HSE06 hybrid DFT run on non-crystalline silicon dioxide (remark: a learned potential made the glass) finished: theoretical Eg including tail states = 7.14 eV
HSE06 hybrid DFT run on non-crystalline aluminum silicon yttrium oxide (Al₀.₅₄Si₀.₃₆Y₀.₁O₁.₆₈) (remark: a learned potential made the glass) finished: theoretical Eg including tail states = 5.50 eV
HSE06 hybrid DFT run on non-crystalline aluminum silicon lanthanum oxide (Al₀.₅Si₀.₃₂La₀.₁₈O₁.₆₆) (remark: a learned potential made the glass) finished: theoretical Eg including tail states = 5.75 eV
r2SCAN meta-GGA run on non-crystalline magnesium aluminum titanium oxide (Mg₀.₅₉Al₀.₃₅Ti₀.₀₆O₁.₂₃₅) (remark: a learned potential made the glass) finished: theoretical Eg including tail states = 3.45 eV